First-principles data

(0001) surface of β-Si₃N₄ covered with NH₂ (6.0 nm⁻²) and NH (6.0 nm⁻²), reaction N-Ta(NMe2)4* + N2H4 → N-Ta(NMe2)3(NHNH2)* + HNMe2 (co-reactant's ligand exchange; following N-H* + Ta(NMe2)5 → N-Ta(NMe2)4* + HNMe2; the grafted Ta is bonded to one NH of the surface), simulation cell of area 1.50 nm²; rev-vdW-DF2//r2SCAN+rVV10 (remark: not checked against measurements); energy of adsorption of the unreacted species (exothermic taken as negative) -0.50 eV; energy of the separated products relative to the separated reactants 0.42 eV; E(separated products) − E(separated reactants) at the best site found -0.39 eV; ΔE (separated reactants → adsorbed products, before desorption) 0.34 eV; desorption energy E_des of the gaseous product 0.08 eV
cubic diamond (carbon), substitutional chromium dopant (Cr_C), total magnetization (μB): 2 for q = 0, 1 for q = -1; DD-r2SCAN; (0/−) thermodynamic transition level above the valence band edge 4.33 eV; (0/−) thermodynamic transition level below the conduction band edge 1.25 eV
P63mc 4H-SiC with 1.56% substitution of Si by V (7.6×10²⁰ cm⁻³), dopants: neutral and periodic, site: quasi-cubic, neighbors: 4 C, lattice: undoped r2SCAN, site symmetry: m, SOC: off; LAK on r2SCAN geometries (remark: not checked against measurements; another form is close in energy, and other methods may prefer it); V share of the CB edge 17 %; conduction band edge spin splitting (minority minus majority) -0.089 eV
C49-TiSi₂(021), Si-terminated, with one Si at 5.1 Å depth replaced by Pd, lattice parameters a < c < b; r2SCAN+rVV10 on rescaled rev-vdW-DF2 geometries (remark: the same calculation in rev-vdW-DF2 missed its lab check on pure metals; the real surface would probably be partly covered by its own adatoms); formation energy of substitutional Pd on the Si site (referenced to the elemental solids) 0.10 eV
cubic nickel disilicide [Fm3̄m, #225], vacancy-mediated migration of tin, on the Si sublattice, in a pair with one Si vacancy; r²SCAN (remark: not checked against measurements; an upper bound; activation energies built on it missed their lab check); migration barrier in all three dimensions 1.48 eV; E_saddle,max (solute hops) − E_min (solute–vacancy pair) 0.81 eV
wurtzite ZnO(101̄0) face after fluorination to 11.9 F atoms per nm², F atom (bonded to 2 Zn of the surface) of reacted ClF3 (split into ClF2 (on O and Zn) and F (on Zn)), 0.75 nm⁻² coverage; HSE06 ΔSCF on r2SCAN+rVV10 geometries (remark: not checked against measurements; the surface is metastable, as it has a lower form; other products may be lower); core-level F 1s binding-energy shift relative to F bonded to Cl in gaseous ClF₃, a mean over 3 such atoms -1.82 eV
(100) face of bare copper, ordered monolayer of the phosphonic acid C6H2F5O3P (R-PO(OH)2 → RPO3H* + ½ H2, R = pentafluorophenyl), 2.63 molecules/nm², 1 per cell; BEEF-vdW on rev-vdW-DF2 geometries (remark: not checked against measurements); grafting energy per molecule from the vapour onto the ungrafted surface (favourable when negative) -1.38 eV; bare-substrate work function 4.74 eV
monoclinic HfO2 [P21/c], Al on Hf's site next to La on Hf's site, charge -1, spin 1/2, about C1 symmetry, nucleus: Hf with 7 O at 2.02 to 2.30 Å, 3.59 Å from the atom with the most spin; PBEsol on HSE06 geometries (remark: this charge is never the stable one; the isotropic part lacks core polarization); isotropic hyperfine coupling constant of ¹⁷⁷Hf -7.84 MHz; ¹⁷⁷Hf anisotropic hyperfine parameter b (A∥ = a + 2b) 0.65 MHz
gas-phase reaction BBr₃ + H₂O₂ → BBr₂OOH + HBr; PBE0-D3(BJ)//ωB97X-D3(BJ); ΔH_rxn at 298 K -55.1 kJ mol⁻¹
otherwise H-saturated Si(110) surface, band of the Ge-H stretch of GeH bonded to Ge and two Si (one mode per cell) at the reacting site after the step PH3(g) → PH2* + H* (at two bonded surface atoms (bare Ge and bare Ge)), simulation cell of 1.3 nm²; GGA-PBEsol (remark: the product may have lower forms); average length of the stretching bonds 1.549 Å
gallium nitride, substitutional osmium on the gallium site (Os_Ga), charge +3, spin 1, about C3v symmetry, nucleus: Os with 4 N at 1.86 to 1.88 Å, part of the defect and with the most spin; r2SCAN on HSE06 geometries; ∫(ρ↑ − ρ↓) dV over the atom's Voronoi cell 1.033 electrons
NH₃-assisted hydrolysis of the Si–Ge bond in the SiGe cluster model Si(GeH₃)₃-GeH₃ in aqueous solution, 1 M etchant, 3 more waters treated explicitly, associative channel; r2SCAN-D4/SMD//B3LYP-D4 (remark: this method missed its lab check; the change with temperature is unreliable; ωB97M-V's barriers for Ge and SiGe are far above those from measured etch rates); common logarithm of the transition-state theory (TST) rate per bond per second in 1 molar etchant at 80 °C -1.0
H₃O⁺-assisted cleavage of the Si–N bond of Si(NH₂)₂F-N(SiH₃)₂ (a Si3N4 model cluster) by H₃PO₄ in water, 3 extra explicit H2O, [preassociated etchant] = 1 M, associative mechanism; ωB97M-V/C-PCM//B3LYP-D4 (remark: this method missed its lab check; in ωB97M-V/SMD it lies below a neighboring minimum, so is no barrier from that side); Gibbs free energy change at 25 °C from the separated reactants to transition state 4 (H-transfer step) -85.8 kJ mol⁻¹
zinc selenide, nitrogen interstitial (Nᵢ), under the most favourable growth conditions for the dopant, Δμ_N = -1.03 eV relative to the elemental phase; r2SCAN with HSE06 band edges (remark: a lower state may be missing; not checked against measurements); defect formation energy at the valence band maximum (q = +2) 4.63 eV
HZO [Cmmm, #65], gold interstitial (Auᵢ); HSE06 (remark: a lower state may be missing; spin-orbit coupling matters here, and is left out; the carriers may be the host's own; less sure for a partly filled d or f shell; the host's gap may be too narrow; this method missed its lab check); (3+/+) thermodynamic transition level above the valence band edge 1.84 eV; (3+/+) thermodynamic transition level below the conduction band edge 3.52 eV; (+/−) thermodynamic transition level above the valence band edge 3.84 eV; (+/−) thermodynamic transition level below the conduction band edge 1.52 eV
surface step MoBr₄* + H* → MoBr₃* + HBr* on the Mo/Si-terminated (110) surface of tetragonal MoSi₂; harmonic transition-state theory on optB88-vdW//rev-vdW-DF2 (remark: the same calculation in rev-vdW-DF2 missed its lab check on barriers; the saddle is only one stage's, and another may be higher; DFT didn't follow the whole path; the saddle is mainly another motion than the bond's breaking); log₁₀(k_1/s⁻¹), forward step, per site with θ = 1 for each adsorbed reactant, T = 200 °C -8.2; log₁₀(k_1/s⁻¹), forward step, per site with θ = 1 for each adsorbed reactant, T = 300 °C -4.5; log₁₀(k_1/s⁻¹), forward step, per site with θ = 1 for each adsorbed reactant, T = 400 °C -1.8; log10 of the reverse rate coefficient in s⁻¹ per surface site at 300 °C, for unit coverages of the reacting species 9.1
α-Al₂O₃(0001) hydroxylated to 15.3 bridging OH/nm², reaction O-H* + Ga(NMe2)3 → O-Ga(NMe2)2* + HNMe2 (first ligand exchange), simulation cell of area 1.37 nm²; rev-vdW-DF2//r2SCAN+rVV10 (remark: r2SCAN+rVV10 missed its lab check on barriers; a lower path may exist); energy barrier relative to the adsorbed reactants 0.60 eV; energy of the transition state with respect to the infinitely separated reactants -0.95 eV
anatase TiO2 with 1 Sc for Ti and 1 P for Ti in 16 formula units, lowest arrangement found, stress-free, space group P1, the ideal anatase cell's axes a ≤ b; r2SCAN+rVV10 (remark: not checked against measurements; includes local shifts around the defects); mean Ti polar displacement along the a axis 0.001 Å; average polar displacement of Ti along b 0.005 Å; polar displacement parallel to c averaged over titanium sites 0.007 Å
1L In₂Se₂Te (α-In₂Se₃ prototype, bottom→top Se-In-Se-In-Te), the polar form is the one with its fourfold metal below, in a form with sixfold metals and the middle anion off-centre, on its own relaxed lattice; r2SCAN+rVV10 (remark: not checked against measurements; rough, as the gap is nearly or fully closed); relative energy with respect to the polar structure 38.77 meV per 5-atom cell
gaseous SnMe, name: methyltin; binary-encounter-Bethe (BEB) theory on G0W0 levels//ωB97X-D3(BJ) (remark: not checked against measurements); electron energy at the ionization cross section maximum 52 eV
(111) face of bare platinum, ordered monolayer of the alcohol C8H18O (R-OH → RO* + ½ H2, R = octyl), 3.75 molecules/nm², 1 per cell; rev-vdW-DF2; gauche defect count of the molecular tails 0 per cell; mean count of surface attachment bonds 1 per molecule; O_ads–Pt_surf bond distance 2.00 Å
Zr [P63/mmc], cleavage on the (10-11) plane, cut between atomic planes 2.06 Å apart; RPBE on rescaled r2SCAN geometries (remark: not checked against measurements; may be of another magnetic state); Griffith work of fracture after relaxation in a 1×1 in-plane cell (both fracture surfaces together) 2.96 J m⁻²; unrelaxed cleavage energy (total for both faces) 3.08 J m⁻²; rigid-block cohesive strength estimated at the separation of maximum traction in r2SCAN 13.2 GPa
cubic iridium [Fm3̄m, #225], Rh solute substituting for Ir at the edge dislocation with Burgers vector 1/2⟨110⟩, b = 1/2⟨110⟩, ξ ∥ ⟨112⟩, (111) glide plane, defect repeated periodically every 9.4 Å along the line; RPBE on PBEsol geometries (remark: the same calculation in r2SCAN missed its lab check in other metals); binding energy to the dislocation (positive = attractive) 0.09 eV
MoOCl₃* dissociation to MoOCl₂* + Cl* on CO/Mo(110) with 10.7 CO species/nm², A = 1.12 nm²; rev-vdW-DF2 (remark: this method missed its lab check on clean surfaces' barriers; an adsorbed state may be short-lived; it may split as it lands; the saddle has no imaginary mode on a rigid slab; the top lies below the separated reactants or products); activation barrier relative to the adsorbed reactant -0.09 eV
3C-silicon carbide, substitutional copper on the silicon site (Cu_Si), 3C, charge state 0, S = 3/2, approximately T_d symmetry; PBEsol on HSE06 geometries; combined contribution of all carbon atoms to the net spin magnetisation 2.10 electrons; combined contribution of all copper atoms to the net spin magnetisation 0.63 electrons; combined contribution of all silicon atoms to the net spin magnetisation 0.26 electrons
Re at an Ru site in a-Ru₇₀Ta₃₀, mean across local environments, one per site; r²SCAN (remark: this method missed its lab check; a learned potential made the glass; sites were chosen for an easy hop of the host's atom); Q − Q_self for the vacancy hop, with Ru as the self-diffusing atom (barrier difference less binding) 0.05 eV
C-type yttrium oxide, germanium–oxygen defect pair (Ge_Y–Oᵢ), charge +2, spin 1/2, on the Y site with 6 O at a mean 2.28 Å, about C1 symmetry, nucleus: O with 1 O at 1.44 Å, 1 Ge at 1.92 Å and 2 Y at 2.54 to 2.68 Å, part of the defect, 2.58 Å from the atom with the most spin; r2SCAN on HSE06 geometries; nuclear quadrupole coupling constant of ¹⁷O -16.4 MHz; ∫(ρ↑ − ρ↓) dV over the atom's Voronoi cell 0.095 electrons
wurtzite AlN [P63mc], Li on Al's site next to Sc on Al's site, charge -1, spin 1/2, about Cs symmetry, nucleus: N with 3 Al at 1.82 to 1.85 Å and 1 Li at 1.95 Å, 3.21 Å from the atom with the most spin, mean of 2 alike; HSE06 (remark: the sign means little, as η is near 1); ¹⁴N quadrupole coupling constant e²qQ/h 0.56 MHz; EFG asymmetry parameter η 0.94
bare (100)-oriented TiN surface, ordered monolayer of the phosphonic acid C6H6F9O3P (R-PO(OH)2 → RPO3H* + ½ H2, R = 1H,1H,2H,2H-perfluorohexyl), 2.8 molecules/nm², 1 per cell; rev-vdW-DF2 (remark: this kind of calculation missed its lab check); monolayer thickness (top atom of the uncoated surface to top atom of the molecules, excluding H) 8.9 Å
gallium arsenide, arsenic–hydrogen defect pair (As_Ga–Hᵢ), charge -1, C3v symmetry, local vibrational mode: the highest of 2, mainly a stretch of As-H; HSE06 at r2SCAN's lattice; harmonic vibrational frequency (64-site supercell, single k-point) 1872 cm⁻¹
Ru [Fm-3m], in shear on (001) along [100], other stresses relaxed; r²SCAN (remark: past the first instability in r2SCAN); relative volume change at 7% shear strain 0.5 %; relative volume change at 10.5% shear strain 1.0 %; relative volume change at 14% shear strain 1.7 %; relative volume change at 17.5% shear strain 2.7 %; relative volume change at 21% shear strain 3.6 %; relative volume change at 21.9% shear strain 3.9 %
gaseous InCl2(OPh), name: dichloro(phenoxo)indium; binary-encounter-Bethe (BEB) theory on G0W0 levels//ωB97X-D3(BJ) (remark: this method missed its lab check); peak value of the total electron ionisation cross-section Q_ion 25.8 Å²